Calculated properties

| formula | space group | method | result |
|---|---|---|---|
| Rb2ZrBr4Cl2 | I4/mmm | HSE06 | calculated min. direct gap 3.77 eV; calculated E_gap with SO coupling 3.71 eV |
| K3LiBe2H8 | P-3m1 | r²SCAN | calculated min. direct gap 5.59 eV |